Simulation summary

Task: estimate the r²SCAN result for a zirconium-for-gallium substitution (ZrGa) in B2 CoGa [Pm-3m, no. 221] (site fraction 1/16) (remark: doubtful: the cells may be in different spin or electronic states, so their differences needn't come from the stated change).
Answer: change in average atomic volume 3.383 %

Q: What does HSE06 give for delta-Pd2Al3(11-20) surface (6.3 Å thick layer) (remark: doubtful: it includes the strain energy of another functional's geometry)?
A: The surface energy is 1.49 J m-2.